| Formula | Symmetry | System | Method | Remark | Result |
|---|---|---|---|---|---|
| sinoite (Si2N2O) | - | Bi-for-Si substitution (BiSi), charge 0, spin 1/2, about C1 symmetry, nucleus: N with 2 Si at 1.69 to 1.70 Å and 1 Bi at 2.12 Å, 3.46 Å from the atom with the most spin | hybrid DFT (HSE06) | - | isotropic hyperfine parameter A_iso of ¹⁴N 22.5 MHz; ¹⁴N anisotropic hyperfine constant b (A∥ = a + 2b) 3.69 MHz; CQ(¹⁴N) -2.71 MHz; quadrupolar asymmetry parameter ηQ 0.53; integrated spin magnetization in the atom's Voronoi volume 0.066 electrons; l = 0 projected spin population in the atom's PAW sphere 0.008 electrons |
| α-GaN | - | Li–Li complex (Li_i–Li_Ga), charge 0, spin 1/2, about Cs symmetry, nucleus: N with 4 Ga at 1.93 to 1.95 Å, 2.98 Å from the atom with the most spin, mean of 2 alike | hybrid DFT (HSE06) | - | isotropic hyperfine parameter A_iso of ¹⁴N 3.74 MHz; ¹⁴N anisotropic hyperfine constant b (A∥ = a + 2b) 3.15 MHz; CQ(¹⁴N) 0.38 MHz; quadrupolar asymmetry parameter ηQ 0.39; integrated spin magnetization in the atom's Voronoi volume 0.055 electrons; l = 0 projected spin population in the atom's PAW sphere 0.002 electrons |
| cubic BN | - | H–Si complex (H_i–Si_B), charge +1, spin 1/2, about C3v symmetry, nucleus: N with 4 B at 1.56 to 1.60 Å and 1 H at 1.79 Å, 1.79 Å from the atom with the most spin, mean of 3 alike | PBEsol on HSE06 geometries | this charge is never the stable one | isotropic hyperfine parameter A_iso of ¹⁴N 16.4 MHz; ¹⁴N anisotropic hyperfine constant b (A∥ = a + 2b) 3.15 MHz; CQ(¹⁴N) -0.40 MHz; integrated spin magnetization in the atom's Voronoi volume 0.053 electrons |
| beta-Si3N4 | - | P–Ge complex (PSi–GeSi), charge 0, spin 1/2, about C1 symmetry, nucleus: N with 2 Si at 1.66 to 1.69 Å and 1 Ge at 1.88 Å, 1.88 Å from the atom with the most spin | PBEsol on HSE06 geometries | this charge is never the stable one | isotropic hyperfine parameter A_iso of ¹⁴N 70.0 MHz; ¹⁴N anisotropic hyperfine constant b (A∥ = a + 2b) 6.04 MHz; CQ(¹⁴N) -1.98 MHz; integrated spin magnetization in the atom's Voronoi volume 0.140 electrons |
| 2H-AlN | - | Sb-for-N substitution (SbN), charge +2, spin 1, about Cs symmetry, nucleus: N with 4 Al at 1.85 to 1.92 Å, 3.15 Å from the atom with the most spin, mean of 2 alike | DD-PBE0 on HSE06 geometries | - | isotropic hyperfine parameter A_iso of ¹⁴N 6.24 MHz; ¹⁴N anisotropic hyperfine constant b (A∥ = a + 2b) 2.61 MHz; CQ(¹⁴N) -0.37 MHz; integrated spin magnetization in the atom's Voronoi volume 0.097 electrons |
| rutile SnO2 | #136 | N–N complex (NO–NO), charge +2, spin 1, about C1 symmetry, nucleus: N with 1 N at 1.28 Å and 3 Sn at 2.24 to 2.41 Å, part of the defect, 1.28 Å from the atom with the most spin | r2SCAN on HSE06 geometries | in a test radical the isotropic part was over 25% off the all-electron value | isotropic hyperfine parameter A_iso of ¹⁴N 20.2 MHz; ¹⁴N anisotropic hyperfine constant b (A∥ = a + 2b) 11.9 MHz |
| m-HfO2 | - | Li–N complex (Li_i–N_O), charge +1, spin 1/2, on the O site with 3 Hf at a mean 2.08 Å, about C1 symmetry, nucleus: N with 1 Li at 2.11 Å and 3 Hf at 2.14 to 2.22 Å, part of the defect and with the most spin | hybrid DFT (HSE06) | this charge is never the stable one | isotropic hyperfine parameter A_iso of ¹⁴N 18.8 MHz; ¹⁴N anisotropic hyperfine constant b (A∥ = a + 2b) 36.8 MHz; CQ(¹⁴N) 6.30 MHz; quadrupolar asymmetry parameter ηQ 0.08; integrated spin magnetization in the atom's Voronoi volume 0.844 electrons; l = 0 projected spin population in the atom's PAW sphere 0.017 electrons |